We ran HSE06 hybrid DFT on the (112̄0) facet of Sn₄CuAuPd₂ in No. 164 (10.3-Å-thick slab) and found that its vacuum work function is 4.56 eV.

We ran rVV10 on an atomically thin sheet of TaVCSe₂ in No. 156 (2L) (remark: doubtful) and found that its vacuum work function is 4.92 eV.

When In₂Rh₄LaCa in No. 187 is calculated with r2SCAN meta-GGA, the a is 4.550 Å, the c is 9.108 Å, the volumetric mass density is 8.340 g/cm^3, the mean nearest-neighbor separation is 2.757 Å and the minimum distance between any two atoms is 2.671 Å.

We ran PET-OMat-S (machine-learned potential) on the (100) facet of Rh₅Ta₄ in No. 139 (16.8-Å-thick slab) and found that its surface formation energy is 2.55 J m⁻².

When the (010) facet of ordered Mg₀.₅Cd₀.₅S in No. 59 (10.6-Å-thick slab) is calculated with SCAN+rVV10 (remark: doubtful: it includes the strain energy of another functional's geometry), the surface formation energy is 0.56 J m⁻².

We ran mBEEF on a chlorine dopant on a boron site in TaB in No. 63 (doped with 12.5% chlorine) and found that its density of states within about 0.4 eV of the Fermi energy is 0.306 states/eV per atom.

We ran HSE06 hybrid DFT on the (11-20) surface of Sr2AsI in R-3m (18.2 Å film) and found that its calculated energy gap is 1.74 eV.

We ran DFT-LDA on neutral antisite aluminum on the phosphorus sublattice (site 2 of 6) in Al₂BP₃ in No. 8 (72 atoms per supercell) and found that its calculated largest Eg near the Fermi energy is 0.376 eV and its calculated E_LUMO − E_HOMO is 0.376 eV.

When a neutral B interstitial in LaPtAs in P63/mmc (24-atom cell, from the pure elements) is calculated with MACE-MPA-0 (machine-learned potential), the ΔEf is 1.74 eV.

We ran N12 on Ag3PSe4 in P-43m and found that its density of states within about 0.4 eV of the Fermi energy is 0.209 states/eV per atom.

We ran HSEsol on MoZrS₄ in No. 164 and found that its density of states within about 0.4 eV of the Fermi energy is 0.163 states/eV per atom.

We ran r2SCAN+D4+SOC on an atomically thin sheet of MgBrAt in No. 12 (2L) and found that its ionization energy is 5.40 eV.

We ran r2SCAN meta-GGA on Li2GeSO2 in Cc and found that its mean separation ⟨d⟩ between oxygen and its 4 closest neighbors is 1.967 Å and its mean separation ⟨d⟩ between sulfur and its 4 closest neighbors is 2.279 Å.

When an indium dopant on a germanium site (next to 2 Ge and 2 Si) in GeSi₂ in No. 69 (on 1 of 12 sublattice sites) is calculated with HSE06 hybrid DFT, the calculated largest Eg near the Fermi energy is 0.262 eV and the calculated E_LUMO − E_HOMO is 0.000 eV.

We ran vdW-DF-C09 on Mo substituting for V (site 1 of 2) in VSb2Se4 in P-1 (1 in 4) and found that its density of states within about 0.4 eV of the Fermi energy is 0.550 states/eV per atom, its spin polarisation in the vicinity of the Fermi level is 42.91 %, its cell spin magnetic moment is 10.53 μ_B and its maximum atom-resolved spin moment is 2.597 μ_B.

We ran DFT-LDA on the (0001) surface of Pt7Pd2 in P-31m (6.8 Å film) (remark: doubtful: it includes the strain energy of another functional's geometry) and found that its surface formation energy is 2.05 J m⁻².